Simulation summary

Pt$_{2}$Cu$_{3}$ in C2/m, neutral copper-site vacancy (site 1 of 2), 30-atom cell, Pt-rich
functional: MACE-MPA-0 (machine-learned potential)
energy of formation: 1.1 eV

Sr4Cu4Si3Ge5 in Cm
functional: DFT (r2SCAN)
volume per atom: 20 Å³ per atom